DFT results

r2SCAN+SOC gives the $\mathrm{Ca_{Sr}}$ defect in BaSrPtZn (space group R3m, rhombohedral) (1 of 7 replaced) (remark: doubtful: it includes the strain energy of another functional's geometry) a substitution energy of 0.0 eV.
WC predicts that the $\mathrm{Zn_{Ag}}$ defect in Ag$_2$PtF$_6$ (space group R$\bar{3}$, rhombohedral) (1 of 8 replaced) has a substitution energy of -1.1 eV.
MACE-MPA-0+D3(BJ) (machine-learned potential) predicts that Ba substituting for Cs in CsCl2 (space group I4/mmm) (1 in 10) (remark: doubtful: the cell's symmetry or starting geometry may have kept it from a lower structure) has a substitution energy of -3.2 eV.
PET-MAD-S 1.6 (machine-learned potential) predicts that the $\mathrm{Ag_{Ru}}$ defect in RuAl$_2$ (space group I4/mmm, tetragonal) (1 of 16 replaced) has a substitution energy of 2.9 eV.
DFT-PBEsol gives Ag substituting for Pd in BaPd2P (space group I41/amd) (1 in 16) a substitution energy of 0.7 eV.
DFT-r2SCAN predicts that the $\mathrm{Ta_{Pd}}$ defect in Pd$_2$In$_3$ (space group P$\bar{3}$m1, trigonal) (1 of 12 replaced) (remark: doubtful) has a substitution energy of 2.9 eV.
DFT (LDA) predicts that Ge substituting for Sn in Sr2SnO4 (space group P42/ncm) (1 in 4) (remark: doubtful: it includes the strain energy of another functional's geometry) has a substitution energy of -0.1 eV.
DFT-r2SCAN gives the $\mathrm{Zr_{Ti}}$ defect in HfTi$_2$B$_4$ (space group Immm, orthorhombic) (1 of 10 replaced) a substitution energy of 0.6 eV.